trigonal B6AsP2Sb3 (space group P31m, trigonal) was studied in DFT (PBE) (remark: doubtful: the gap is so narrow that the bands may be inverted), where its average electron effective mass equals 0.34 m0.

Within rev-vdW-DF2, rhombohedral Na2ReI6 (space group R-3, rhombohedral) (remark: doubtful) is found to have an average electron effective mass of 0.86 m0.

A nanosheet of trigonal copper monoiodide (space group P3m1, trigonal) (3 layers) was studied in DFT (r2SCAN), where its average electron effective mass equals 0.33 m0.

In4AlP3As2 (space group R3m) was studied in DFT (PBEsol), where its average electron effective mass equals 0.04 m0.

rhombohedral BiSbSe2Te (space group R-3m, rhombohedral) was studied in PBE+D3(BJ), where its average electron effective mass equals 0.11 m0.

A nanosheet of monoclinic HfSn2Se6 (space group C2/m, monoclinic) (1 layer) was studied in DFT (PBE), where its average electron effective mass equals 0.40 m0.

A sheet of gamma-GaSe (space group R3m) (3 layers) was studied in r²SCAN+D3(BJ), where its average electron effective mass equals 0.15 m0.

monoclinic CsTl3Pb4Br12 (space group Pm, monoclinic) was studied in DFT (PBE), where its average electron effective mass equals 0.47 m0.

kawazulite (Bi2Te2Se) was studied in DFT (r2SCAN), where its average electron effective mass equals 0.11 m0.

Within PBE+D3(BJ), rhombohedral ordered GaTe0.5Se0.5 (space group R3m, rhombohedral) (remark: doubtful: the gap is so narrow that the bands may be inverted) is found to have an average electron effective mass of 0.08 m0.

rhombohedral ordered Hg0.5Zn0.5S (space group R3m, rhombohedral) was studied in DFT (r2SCAN), where its average electron effective mass equals 0.10 m0.

Within DFT (PBE), Cu3TaSeS3 (space group R3m) is found to have an average electron effective mass of 1.24 m0.